RPBE//rev-vdW-DF2 predicts that SiH3Cl* → SiH2Cl* + H* on Co/Si-terminated CoSi(100) with 0.6 iPr-dad per nm² (1.56 nm² cell, iPr-dad: 1,4-diisopropyl-1,4-diazabutadiene) (remark: the clean surface's value is doubtful; the clean surface's cell may differ in width) has an energy of the transition state less that on the clean surface, both relative to the gas of -0.04 eV.

PBEsol on HSE06 geometries gives Ca_Al-Ge_Al in sapphire (aluminum(III) oxide) (charge -1, spin 1/2, about C3 symmetry, nucleus: O with 4 Al at 1.82 to 2.00 Å, 4.23 Å from the atom with the most spin, mean of 3 alike) (remark: this charge is never the stable one) an isotropic ¹⁷O hyperfine coupling a of -7.49 MHz, an axial ¹⁷O hyperfine coupling b (A∥ = a + 2b) of -0.85 MHz, a quadrupole coupling eQVzz/h of ¹⁷O of 2.03 MHz and a net spin on the atom (in its Voronoi cell) of 0.006 electrons.

LAK on r²SCAN geometries predicts that an O atom (bonded to 1 In and 2 Ga; 2.64 Å from the defect) at an O vacancy holding one H (charge +1; as H on metal; the missing O was bonded to 1 In, 2 Ga and 1 Zn; nearest metals Ga at 1.8 Å, In at 2.0 Å, Ga at 2.6 Å, Zn at 3.1 Å and Ga at 3.2 Å) in amorphous In-Ga-Zn oxide (In:Ga:Zn = 3:2:1) (remark: such values missed their lab check; a learned potential made the glass) has a quadrupole coupling C_Q of ¹⁷O of 3.75 MHz.

r²SCAN+rVV10 gives a bilayer of SnSSe (Se-Sn-S from the bottom) on SnSSe (S-Sn-Se from the bottom) sliding from AbC AbC to AbC BcA stacking (sites labeled bottom to top, uppercase for anions and lowercase for cations) (remark: not checked against measurements) a peak interlayer shear stress (out of AbC AbC stacking) of 355 MPa.

r²SCAN on r²SCAN+rVV10 geometries gives a surface Si atom (bonded to 2 Si, and to 2 O of the adsorbate; 0.4 Å above the adsorbate-free surface's top heavy atom) beside reacted acetylacetone (enol) (split into C5H7O2 (on Si) and H (on Si)) on bare silicon (111) in the adatom and rest-atom (2×2) reconstruction (surface coverage 0.65 nm⁻²) (remark: the real surface's full reconstruction is left out; other products may be lower) a Bader charge of Si (ground state) of 1.20 e and a Bader charge of Si (with the core hole, counting its charge) of 0.79 e.

r²SCAN on HSE06 geometries predicts that Sn_Hf-Ti_Hf in monoclinic hafnium(IV) oxide (P21/c) (spin-1/2 center with charge +1 and roughly C1 symmetry) has a net spin on all the Hf atoms of -0.03 electrons, a net spin on all the O atoms of 1.07 electrons, a net spin on all the Sn atoms of -0.01 electrons and a net spin on all the Ti atoms of -0.04 electrons.

HISS predicts that a missing arsenic atom near the interface of In0.5Al0.5As coherently grown on In0.5Ga0.5As(001) (0.7 Å into the In0.5Ga0.5As from interface 1, at a site bonded to 1 Al + 1 Ga + 2 In) (remark: one site in one model; shallow levels aren't counted) has a stable charge across the gap of In0.5Ga0.5As of 1 e.

r²SCAN on HSE06 geometries predicts that N_O-Sn_In in bixbyite diindium trioxide (Ia-3) (charge +1, spin 1/2, on the In site with 6 O at a mean 2.18 Å, about C1 symmetry, nucleus: In with 5 O at 2.13 to 2.33 Å and 1 N at 2.22 Å, 2.22 Å from the atom with the most spin) (remark: the sign means little, as η is near 1) has a quadrupole coupling eQVzz/h of ¹¹⁵In of -74.5 MHz.

r²SCAN ΔSCF on r²SCAN+rVV10 geometries gives a surface Si atom (bonded to H and 3 N; 0.2 Å below the adsorbate-free surface's top heavy atom; Si-N 1.64 to 1.79 Å; one of 2 alike) beside reacted trisilylamine (split into H6NSi3 (on N and Si) and 3 × H (on Si)) on clean β-Si3N4(0001) surface (surface coverage 0.67 nm⁻²) (remark: its lab check passed, but had no case like this; the surface is metastable, as it has a lower form; other products may be lower) a core-level Si 2p3/2 binding energy (from the vacuum level of the adsorbate-free surface, calibrated to one measured line) of 105.84 eV, a core-level Si 2p3/2 binding-energy shift (relative to the substrate's own line) of -0.97 eV, an initial-state part of the Si 2p3/2 shift (relative to the substrate's own line) of -1.01 eV and a final-state (screening) part of the Si 2p3/2 shift (relative to the substrate's own line) of 0.04 eV.

harmonic transition-state theory on r²SCAN+rVV10//rev-vdW-DF2 predicts that MoBr3(a) → MoBr2(a) + Br(a) on the Si-terminated (110) face of Mo5Si3 (remark: the same calculation in rev-vdW-DF2 missed its lab check on barriers) has a log10 of the forward rate constant in s⁻¹ (200 °C) of 7.4, a log10 of the forward rate constant in s⁻¹ (300 °C) of 8.2, a log10 of the forward rate constant in s⁻¹ (400 °C) of 8.8 and a log10 of the backward rate constant in s⁻¹ (300 °C, per site at unit coverages) of 5.0.

DFT-PBEsol predicts that perovskite-type CaTiO3 in which strontium replaces 4 of the calcium atoms and zirconium replaces 4 of the titanium atoms in 8 formula units (quasi-random site occupation (one cell), zero-stress geometry) (remark: not checked against measurements; the perovskite cell's tilts and polarity may come from its cation order) has an energy relative to 0.5 perovskite CaTiO3 + 0.5 perovskite SrZrO3 of 114.1 meV per formula unit.

DFT-PBEsol gives a single Cr adatom at a close-packed step of W(110) (remark: the same calculation in r2SCAN+rVV10 missed its lab check on barriers; functionals disagree on its spin) a hopping barrier on the upper terrace of 0.560 eV, a hopping barrier along the step's foot of 0.519 eV, a barrier for descending the step by a hop, from its upper edge of 1.009 eV and a Ehrlich-Schwoebel barrier by a hop (descent saddle less terrace saddle) of 0.734 eV.

r²SCAN+rVV10 gives the reaction SiH3* → SiH2* + H* (decomposition of an adsorbed fragment; the group's H moves to a surface As atom that is three or more bonds from its site, and its Si atom bonds to a surface Ga atom that is two bonds from its site) at a threefold atom at the trench's edge and the dimer atom that it bears (Ga-SiH3 and As-H) on β2(2×4) reconstruction of otherwise bare GaAs(001) (2.55 nm² surface cell) a zero-point correction to the activation barrier of -0.10 eV and a zero-point correction to the reaction energy of 0.00 eV.

HSE06 ΔSCF on r²SCAN geometries predicts that Ca_Zr-Nb_Zr in monoclinic zirconium(IV) oxide (charge -1, atom: Nb with 7 O at 1.85 to 2.27 Å, part of the defect) (remark: such values missed their lab check, which had only other elements) has a core-level Nb 3d binding-energy shift (relative to Nb on Zr's site at charge +1) of -0.53 eV.

DFT (r2SCAN) predicts that O-doped 4H-SiC (P6₃mc, 1.3×10²¹ cm⁻³, 2.78% of Si sites substituted) (neutral dopants in a periodic supercell, hexagonal site with 4 C neighbours, lattice fixed at the undoped host's r2SCAN values, site symmetry m, without spin-orbit coupling) (remark: not checked against measurements; another form is close in energy, and other methods may prefer it) has a magnetic moment per dopant of 2 μB, a magnetic moment on O of 0.14 μB and a magnetic moment on O's neighbors of 0.80 μB.

r²SCAN+rVV10//rev-vdW-DF2 predicts that SiH4 adsorbed on the Si-terminated CoSi2(111) surface pre-covered by 5.4 Co nm⁻² (surface cell area 1.12 nm²) (remark: the same calculation in rev-vdW-DF2 missed its lab check on clean surfaces; may include the slab's own magnetism; an adsorbed state may be short-lived; it may split as it lands) has an adsorption energy (negative if bound) of -1.58 eV.